gas-phase reaction In(allyl)3 → In(allyl)2 + allyl
functional: a collision-limit estimate on CCSD(T)//PBE0-D3(BJ)
remark: not checked against measurements; the program warned about an electronic state
common logarithm of an upper bound on the high-pressure-limit rate constant in s⁻¹ at 200 °C: -1.2

the gas-phase reaction Hf(OMe)3(SH) → Hf(OMe)3 + SH
functional: a collision-limit estimate on CCSD(T)//PBE0-D3(BJ)
remark: not checked against measurements
common logarithm of an upper bound on the high-pressure-limit rate constant in s⁻¹ at 200 °C: -25.7
common logarithm of an upper bound on the high-pressure-limit rate constant in s⁻¹ at 300 °C: -18.0
common logarithm of an upper bound on the high-pressure-limit rate constant in s⁻¹ at 400 °C: -12.6

gas-phase reaction [ZnH(OMe)]2 → 2 ZnH(OMe)
functional: a collision-limit estimate on PBE0-D3(BJ)
remark: not checked against measurements
common logarithm of an upper bound on the high-pressure-limit rate constant in s⁻¹ at 200 °C: 0.5
common logarithm of an upper bound on the high-pressure-limit rate constant in s⁻¹ at 300 °C: 3.6
common logarithm of an upper bound on the high-pressure-limit rate constant in s⁻¹ at 400 °C: 5.8

the gas-phase reaction Cr(CO)5(PF3) → Cr(CO)5 + PF3
functional: a collision-limit estimate on ωB97M(2)//PBE0-D3(BJ)
remark: not checked against measurements
common logarithm of an upper bound on the high-pressure-limit rate constant in s⁻¹ at 200 °C: -1.7
common logarithm of an upper bound on the high-pressure-limit rate constant in s⁻¹ at 300 °C: 1.9
common logarithm of an upper bound on the high-pressure-limit rate constant in s⁻¹ at 400 °C: 4.4

gas-phase reaction AlMeCl2(PH3) → AlMeCl2 + PH3
functional: a collision-limit estimate on ωB97M(2)//PBE0-D3(BJ)
remark: not checked against measurements
common logarithm of an upper bound on the high-pressure-limit rate constant in s⁻¹ at 200 °C: 11.1
common logarithm of an upper bound on the high-pressure-limit rate constant in s⁻¹ at 300 °C: 12.2
common logarithm of an upper bound on the high-pressure-limit rate constant in s⁻¹ at 400 °C: 13.0

gas-phase reaction GeCl3(Me-amd) → GeCl3 + Me-amd, Me-amd: N,N'-dimethylacetamidinato
functional: a collision-limit estimate on CCSD(T)//PBE0-D3(BJ)
remark: not checked against measurements; the program warned about an electronic state
common logarithm of an upper bound on the high-pressure-limit rate constant in s⁻¹ at 200 °C: -16.6
common logarithm of an upper bound on the high-pressure-limit rate constant in s⁻¹ at 300 °C: -10.2
common logarithm of an upper bound on the high-pressure-limit rate constant in s⁻¹ at 400 °C: -5.7

gas-phase reaction LaCp2(NiPr2) → LaCp2 + NiPr2
functional: a collision-limit estimate on PBE0-D3(BJ)
remark: not checked against measurements
common logarithm of an upper bound on the high-pressure-limit rate constant in s⁻¹ at 200 °C: -15.7
common logarithm of an upper bound on the high-pressure-limit rate constant in s⁻¹ at 300 °C: -9.2
common logarithm of an upper bound on the high-pressure-limit rate constant in s⁻¹ at 400 °C: -4.7

gas-phase reaction LaCp2(NEtMe) → LaCp2 + NEtMe
functional: a collision-limit estimate on PBE0-D3(BJ)
remark: not checked against measurements
common logarithm of an upper bound on the high-pressure-limit rate constant in s⁻¹ at 200 °C: -14.9
common logarithm of an upper bound on the high-pressure-limit rate constant in s⁻¹ at 300 °C: -8.8
common logarithm of an upper bound on the high-pressure-limit rate constant in s⁻¹ at 400 °C: -4.5

gas-phase reaction Ti(allyl)Cl3 → TiCl3 + allyl
functional: a collision-limit estimate on CCSD(T)//PBE0-D3(BJ)
remark: not checked against measurements; the program warned about an electronic state
common logarithm of an upper bound on the high-pressure-limit rate constant in s⁻¹ at 300 °C: 1.5

gas-phase reaction Hf(NEtMe)(OMe)3 → Hf(OMe)3 + NEtMe
functional: a collision-limit estimate on ωB97M-V//PBE0-D3(BJ)
remark: not checked against measurements
common logarithm of an upper bound on the high-pressure-limit rate constant in s⁻¹ at 200 °C: -21.1
common logarithm of an upper bound on the high-pressure-limit rate constant in s⁻¹ at 300 °C: -13.9
common logarithm of an upper bound on the high-pressure-limit rate constant in s⁻¹ at 400 °C: -8.8

gas-phase reaction [Y(NMe2)3]2 → 2 Y(NMe2)3
functional: a collision-limit estimate on ωB97M(2)//PBE0-D3(BJ)
remark: not checked against measurements
common logarithm of an upper bound on the high-pressure-limit rate constant in s⁻¹ at 200 °C: -8.7
common logarithm of an upper bound on the high-pressure-limit rate constant in s⁻¹ at 300 °C: -3.9
common logarithm of an upper bound on the high-pressure-limit rate constant in s⁻¹ at 400 °C: -0.5

gas-phase reaction BMe2(SiH3) → BMe(SiH3) + Me
functional: a collision-limit estimate on r2SCAN-D4//PBE0-D3(BJ)
remark: not checked against measurements
common logarithm of an upper bound on the high-pressure-limit rate constant in s⁻¹ at 200 °C: -24.0
common logarithm of an upper bound on the high-pressure-limit rate constant in s⁻¹ at 300 °C: -16.5
common logarithm of an upper bound on the high-pressure-limit rate constant in s⁻¹ at 400 °C: -11.3